Calculated properties

With SCAN, we obtain for GaIn5N3As3 (P3m1, no. 156) (P = 10 GPa) a calculated electronic band gap of 0.00 eV. Calculations on pyrite-type SiN2 (-2.4% strain applied along the [001] axis) with GFN1-xTB (tight binding) (remark: doubtful) yield an orientationally averaged effective hole mass (harmonic average) of 1.192 mₑ. Calculations on N3Cl (Cmc21) (at 2 GPa) with vdW-DF yield a calculated electronic band gap of 1.73 eV. Calculations on FeCaO2 (P4/mmm, no. 123) (P = 4 GPa) with r2SCAN yield a net spin moment of 0.87 μB per atom. Calculations on C18H4F4N4S4 (P-1, no. 2) (P = 4.5 GPa) with HSE06+D3 yield a calculated minimum direct energy gap of 2.065 eV and an orientationally averaged effective hole mass (harmonic average) of 1.244 mₑ. With r2SCAN, we obtain for FeUS3 (Cmcm, no. 63) (+2.4% strain applied along the [001] axis) (remark: doubtful: it relaxed to a cell whose proportions differ from the given one's by over 8%) a net spin moment of 1.20 μB per atom. With LDA, we obtain for Nb2Ru2C3 (C2/m, no. 12) ((010) biaxial strain, ε = +1%) a density of states within about 0.2 eV of the Fermi energy of 0.393 states/eV per atom. With HSE06+D3, we obtain for Nb2FeS6 (Cm, no. 8) (remark: doubtful) a conduction-band effective mass of 0.80 mₑ.